Calculated properties

crystal & space group & system & theory & a$_{iso}$(¹⁷O) [MHz] & ¹⁷O anisotropic HFCC A$_{aniso}$ (A∥ = A$_{iso}$ + 2A_aniso) [MHz] & e²qQ/h for ¹⁷O [MHz] & site spin magnetisation (Voronoi-cell integration) [electrons] \\
\hline
monoclinic hafnia & #14 & rhodium dopant on a hafnium site, charge 0, spin 1/2, about C1 symmetry, nucleus: O with 3 Hf at 2.08 to 2.13 Å, 2.67 Å from the atom with the most spin & PBEsol on HSE06 geometries & -16.3 & -12.9 & 0.53 & 0.084 \\